DFT results

- coherent, periodic (001) multilayer of perovskite-phase SrTiO3 and CaTiO3, 3:1 layering, zero stress, Pmc21, pc axes labelled a ≤ b: GGA-PBEsol (remark: the same calculation in PBEsol on the r2SCAN+rVV10 structure missed its lab check) a-axis high-frequency permittivity ε∞ 6.10, ε∞ along b 6.10, optical permittivity ε∞ along c 6.20
- hydroxylated bixbyite In2O3(111), with 3.4 bridging OH per nm², adsorbed product of the step OH* + H2S → SH* + H2O, coverage 0.56 per nm²: r²SCAN on r²SCAN+rVV10 geometries (remark: the product may have lower forms) vacuum level with the adsorbate relative to that of the adsorbate-free surface 0.23 eV